Simulation summary

[r²SCAN+rVV10] Si(100)-(2×1):H with one H on each dimer atom, etch step (*Ge)2(*GeH)SiH + HCl(g) → (*Ge)(*GeH)SiHCl + *GeH (HCl breaking the Si-Ge back bond; Ge in place of three of the site's Si neighbours), lateral cell area of 1.18 nm²: ZPE contribution to the adsorption energy of the unreacted adsorbed state = 0.03 eV